DFT results

compound & case & method & remark & Φ [eV] & ΔΦ relative to the unmodified surface [eV] \\
\hline
initially bare Rh(111), after adsorbing 8.0 I per nm² & 0.75 nm² cell & rev-vdW-DF2//r2SCAN+rVV10 & r2SCAN+rVV10 missed its lab check on level shifts; r2SCAN+rVV10's magnetism here may be an artefact & 4.47 & -0.98 \\